Computed values

| Compound | Space group | System | Method | Remark | Result |
|---|---|---|---|---|---|
| PtSeTe | P3m1 | (11-20) surface, 7.8 Å film | DFT (PBEsol) | - | work function 5.06 eV |
| zinc-blende GeSn | - | - | DFT (r2SCAN) | - | formation energy 0.03 eV/atom |
| NaO2Sc | R-3m | Zn substituting for Na, under +4.5% of biaxial strain in the (0001) plane, 1 in 7 | DFT (PBE) | - | net spin moment of the cell 0.926 μB; largest spin moment on one atom 0.324 μB |
| thortveitite-type Mg2As2O7 | C2/m | (110) surface, 10.2 Å film | DFT (PBEsol) | - | mean distance to the nearest neighbour 1.751 Å; distance between the film's outermost nuclei 9.493 Å; shortest distance between two atoms 1.674 Å |
| GeNiPdSi | P21/m | (010) facet, 6.9 Å film | DFT-LDA | doubtful: it includes the strain energy of another functional's geometry | surface energy 1.85 J/m2 |
| K5Cl3Br2 | R-3m | (11-20) surface, 4.5 Å film | DFT (PBEsol) | - | calculated smallest direct gap 4.369 eV |
| A15 Nb3Ge | Pm-3n | - | DFT (PBE) | doubtful | density of states within about 0.4 eV of the Fermi level 1.042 states/eV per atom |
| CsVBr3 | P63/mmc | (11-20) surface, 7.5 Å film | DFT (PBEsol) | not the ground state | magnetic moment 0.60 μB/atom |
| CuGaSSe | P3m1 | - | PET-MAD-S 1.6 (machine-learned potential) | - | bulk modulus 69 GPa |
| MoSeTe | C2/m | 2D sheet, 1 layer | HSE06@PBE | - | electron affinity 3.50 eV |
| Au2InSc | - | thin (110)-oriented layer, about 7 Å thick, with Ag for the outermost Au | DFT-LDA | - | work function 4.48 eV |
| AgAu2Sn | Cmcm | (001) facet, 9.9 Å film | DFT (PBEsol) | - | work function 4.67 eV |
| Al2In4PSb5 | P3m1 | neutral Al-on-In antisite defect (site 1 of 4), 36-atom cell, from the pure elements | revTPSS | doubtful: it includes the strain energy of another functional's geometry | formation energy -0.44 eV |
| Mg5S3Se2 | R3m | (11-20) facet, 6.2 Å film | PBE+D3(BJ) | - | ionization potential 5.90 eV |
| As2Mn2Sr | P-3m1 | neutral As-on-Mn antisite defect, under -1.6% of biaxial strain in the (0001) plane (on the ordered crystal's own axes), 30-atom cell | DFT-LDA | - | density of states within about 0.4 eV of the Fermi level 0.387 states/eV per atom; spin polarisation near the Fermi level -13.36 %; net spin moment of the cell 3.244 μB; largest spin moment on one atom 3.705 μB |
| CWZr | P3m1 | (11-20) facet, 7.8 Å film | DFT (PBE) | - | density of states within about 0.2 eV of the Fermi level 0.692 states/eV per atom |